| Crystal | Space group | Method | Fermi-level DOS including spin-orbit effects [per eV per atom] |
|---|---|---|---|
| tetragonal Au6Cu2Ga | P42/mnm | r²SCAN | 0.30 |
| tetragonal AlCu2Hf2InPt2 | P-4m2 | r²SCAN | 0.35 |